Simulation summary

At the optB88-vdW level, AlAuNb4C2 in P-6m2 (remark: doubtful: it includes the strain energy of another functional's geometry) shows a heat of formation of -0.51 eV atom⁻¹. At the LDA level, Cs2TeCl4Br2 in I4/mmm (remark: doubtful: it includes the strain energy of another functional's geometry) shows a heat of formation of -1.47 eV atom⁻¹.